DFT results

Compound, System, Functional, Remark, "O 1s binding energy (referenced to the vacuum level of the adsorbate-free surface, calibrated to one measured line) [eV]", Binding energy offset of the oxygen 1s photoemission peak from the substrate's own peak [eV]
amorphous HfO2 with 6.7 F per nm², "O atom (bonded to C, and to Hf of the surface; accepting an H bond from O) of intact adsorbed hexafluoroacetylacetone (enol), coverage 0.84 per nm²", PBEsol ΔSCF on r²SCAN+rVV10 geometries, "its lab check passed, but had no case like this; one small patch, and a learned potential made the glass; the surface is metastable, as it has a lower form; a bond of the surface opens", 537.27, 1.49
hydroxylated monoclinic ZrO2(-111) surface (4.5 bridging OH/nm²), "O atom (bonded to H and C; donating an H bond to O) of intact adsorbed tBuCOOH, coverage 0.75 × 10¹⁴ cm⁻²", PBEsol ΔSCF on r²SCAN+rVV10 geometries, "its lab check passed, but had no case like this; at best metastable, as a reacted form is lower", 538.10, 3.27